Task: estimate the r2SCAN meta-GGA result for Ca₄Pd₂PtAg [R-3m].
Answer: single-crystal elastic constant C11 94.4 GPa, single-crystal elastic constant C12 43.7 GPa, single-crystal elastic constant C13 40.1 GPa, single-crystal elastic constant C33 97.9 GPa, single-crystal elastic constant C44 25.9 GPa and single-crystal elastic constant C14 0.0 GPa

Task: estimate the r2SCAN meta-GGA result for Nb₂MoRh [P4/mmm].
Answer: single-crystal elastic constant C11 339 GPa, single-crystal elastic constant C12 187 GPa, single-crystal elastic constant C13 160 GPa, single-crystal elastic constant C33 355 GPa, single-crystal elastic constant C44 68.7 GPa and single-crystal elastic constant C66 62.7 GPa

Task: estimate the r²SCAN+U result for La₁₆Ni₈O₃₃ [I-4].
Answer: single-crystal elastic constant C16 1.4 GPa

Task: estimate the r²SCAN+rVV10 result for La₄GeSb₂Te [P2/m].
Answer: single-crystal elastic constant C11 102 GPa, single-crystal elastic constant C12 30.9 GPa, single-crystal elastic constant C13 43.1 GPa, single-crystal elastic constant C22 97.4 GPa, single-crystal elastic constant C23 44.4 GPa and single-crystal elastic constant C33 85.9 GPa

Task: estimate the r2SCAN meta-GGA result for CaLaPtSi₃ [Fmmm].
Answer: single-crystal elastic constant C11 228 GPa, single-crystal elastic constant C12 36.9 GPa, single-crystal elastic constant C13 72.4 GPa, single-crystal elastic constant C22 136 GPa, single-crystal elastic constant C23 41.7 GPa and single-crystal elastic constant C33 216 GPa

Task: estimate the r2SCAN meta-GGA result for Cs₂MgSn [Cmcm].
Answer: single-crystal elastic constant C44 11.3 GPa, single-crystal elastic constant C55 3.3 GPa and single-crystal elastic constant C66 2.2 GPa

Task: estimate the r2SCAN meta-GGA result for K₂TiF₆ [P-3m1].
Answer: single-crystal elastic constant C11 65.5 GPa, single-crystal elastic constant C12 23.4 GPa, single-crystal elastic constant C13 19.0 GPa, single-crystal elastic constant C33 53.5 GPa, single-crystal elastic constant C44 13.2 GPa and single-crystal elastic constant C14 -3.1 GPa

Task: estimate the r2SCAN meta-GGA result for Nb₂Ru₃Pd₃ [Pmmm].
Answer: single-crystal elastic constant C44 170 GPa, single-crystal elastic constant C55 169 GPa and single-crystal elastic constant C66 162 GPa

Task: estimate the r²SCAN+rVV10 result for α-oxalic acid (C₂H₂O₄).
Answer: single-crystal elastic constant C44 11.6 GPa, single-crystal elastic constant C55 19.5 GPa and single-crystal elastic constant C66 44.7 GPa

Task: estimate the r2SCAN meta-GGA result for TiGeSi [Fdd2].
Answer: single-crystal elastic constant C44 74.8 GPa, single-crystal elastic constant C55 106 GPa and single-crystal elastic constant C66 102 GPa

Q: What does r2SCAN meta-GGA give for Zr₂Co₂In [Cmmm]?
A: The single-crystal elastic constant C44 is 60.8 GPa, the single-crystal elastic constant C55 is 63.0 GPa and the single-crystal elastic constant C66 is 79.4 GPa.

Q: What does r2SCAN meta-GGA give for Ca₂GaRuO₆ [P2₁/c]?
A: The single-crystal elastic constant C46 is -4.9 GPa.